{"formula": "Co2AlGe", "sg": "No. 123", "case": "neutral Al_Co center, 32-atom cell, μi = μi(pure element)", "xc": "DFT-r2SCAN", "energy of formation [eV]": 1.80}
{"formula": "RbSnCl2I", "sg": "No. 2", "case": "(110)-oriented surface, 18.4 Å slab", "xc": "DFT-HSE06", "conduction band minimum below the vacuum level [eV]": 3.08}
{"formula": "AgAuCuSn", "sg": "P3m1", "xc": "DFT-PBEsol", "unit cell dimension a [Å]": 4.178, "unit cell dimension c [Å]": 5.071, "density [g cm⁻³]": 10.55, "mean distance to the closest neighbouring atom [Å]": 2.574, "shortest nearest-neighbor distance [Å]": 2.514}
{"formula": "TaPdNiTe3", "sg": "No. 11", "xc": "rVV10", "softest optical mode frequency at q = 0 (negative if unstable) [cm⁻¹]": 40.33}
{"formula": "MgZn3S3Se", "sg": "No. 156", "case": "(11-20)-oriented surface, 5.8 Å slab", "xc": "DFT-HSE06", "surface formation energy [J/m^2]": 0.48}
{"formula": "TaW4Mo", "sg": "No. 164", "xc": "PET-OMAD-S (machine-learned potential)", "C44 [GPa]": 106.0, "ν_VRH": 0.328, "aggregate compressional wave velocity VP [km/s]": 4.820, "speed of sound (shear waves, polycrystal) [km/s]": 2.436, "Debye temperature from elastic constants [K]": 323.3}
{"formula": "Ta2W9Mo", "sg": "P-3m1", "xc": "r2SCAN+D3(BJ)-ATM", "average DOS within approximately ±0.4 eV of the Fermi level [states/eV per atom]": 0.372}
{"formula": "TiMo2Si2C5", "sg": "No. 156", "case": "neutral V_C center (site 1 of 5), supercell of 40 atoms", "xc": "DFT-r2SCAN", "average DOS within approximately ±0.4 eV of the Fermi level [states/eV per atom]": 0.474}